Calculated properties

We ran PBEsol on zinc-blende ZnS (F-43m) ((111)-plane biaxial strain: -2%) and found that its energy relative to the unstrained structure is 8.391 meV/atom and its average in-plane stress (tensile positive) is -3.372 GPa.
We ran MACE-MPA-0 (machine-learned potential) on intermetallic MnCo2Al4 (R-3m) (remark: not the ground state) and found that its C44 is 69.41 GPa, its νH is 0.253, its aggregate compressional wave velocity VP is 6.871 km/s, its transverse elastic wave velocity in the polycrystal is 3.953 km/s and its Debye temperature ΘD from the average sound velocity is 550.9 K.
We ran LDA on AlOCl (Pmmn) and found that its calculated Eg^dir is 5.908 eV.
We ran LDA on Ta2Nb3VAsP5 (Cm) (remark: doubtful: it includes the strain energy of another functional's geometry) and found that its E_f is -0.97 eV atom⁻¹.
We ran LDA on the magnesium copper selenide MgCu2Se2 (P-3m1) and found that its E_f is -0.51 eV atom⁻¹.
We ran r²SCAN on LaTi2GaC (P4/mmm) and found that its near-EF spin polarization is 32.32 % and its max. atomic spin moment ms is 0.568 Bohr magnetons.
When CsRbK2OI2 (I4mm) is calculated with HSE06, the E_f is -1.44 eV atom⁻¹.
We ran LC-ωPBE on BeZnSe2 (R3m) (+2% uniaxial strain along [0001]) and found that its calculated Eg^dir is 7.996 eV.
We ran rMGGAC on InAl3N3P (Pm) and found that its calculated band gap is 0.62 eV.
When MgHg2Zn3S6 (P3m1) is calculated with PBEsol, the Debye temperature ΘD from the average sound velocity is 249.0 K.
When ordered PtSe1.5Te0.5 (P3m1) (P = 2 GPa) is calculated with optPBE-vdW, the D(E) averaged from about 0.2 eV below to about 0.2 eV above EF is 0.323 states/eV per atom.
We ran r²SCAN on the strontium yttrium zinc silicide SrYZn2Si2 (P-3m1) and found that its D(E) averaged from about 0.2 eV below to about 0.2 eV above EF is 0.395 states/eV per atom, its orientationally averaged unscreened plasma frequency is 2.772 eV, its free-carrier plasma energy in the ab plane is 3.325 eV, its ħω_p,c is 0.972 eV, its ρ × λ (directional average) is 28.40 10⁻¹⁶ Ω m² and its ρ0λ within the basal plane is 20.29 10⁻¹⁶ Ω m².
When Hf3CO2 (Immm) (+1% biaxial strain in the (001) plane) is calculated with CHGNet 0.3.0 (machine-learned potential), the lowest q = 0 optical phonon frequency ν_opt (minus sign if imaginary) is -133.1 1/cm.
We ran MS-B86bl on Sc2C (P63/mmc) and found that its E_f is -0.46 eV atom⁻¹.
When intermetallic YScSn (P4/nmm) is calculated with HSE06, the C33 is 162.6 GPa, the C44 is 42.78 GPa, the νH is 0.218, the aggregate compressional wave velocity VP is 5.021 km/s, the transverse elastic wave velocity in the polycrystal is 3.016 km/s and the Debye temperature ΘD from the average sound velocity is 333.4 K.
We ran r2SCAN+SOC on Pb4CdS3Se2 (I4mm) and found that its E_f is -0.57 eV atom⁻¹.